Calculated properties

TiAlAgO₄ (space group I-4) by DFT-r2SCAN → hole effective mass (harmonic mean over directions) 3.973 m₀
La8O8Te3S (space group P4/mmm) by SG4 (remark: doubtful) → hole effective mass (harmonic mean over directions) 0.554 m₀
Li2HgSnS2Te2 (space group C2) by DFT-PBEsol → hole effective mass (harmonic mean over directions) 0.324 m₀
C₆H₉GaF₃NO (space group P2₁/c) by vdW-DF-C09 → hole effective mass (harmonic mean over directions) 2.822 m₀
ZrS₂, two-dimensional (2D) nanosheet by MS2 → hole effective mass (harmonic mean over directions) 0.291 m₀
C₁₆H₈S₃ (space group P2₁2₁2₁) by r2SCAN+rVV10 → hole effective mass (harmonic mean over directions) 4.306 m₀
CS2 (space group P42/mnm), at 2 GPa by DFT (LDA) (remark: doubtful) → hole effective mass (harmonic mean over directions) 0.606 m₀
Nb₂O₅ (space group Pmma), (001) in-plane biaxial strain of +2% by TASK → hole effective mass (harmonic mean over directions) 1.818 m₀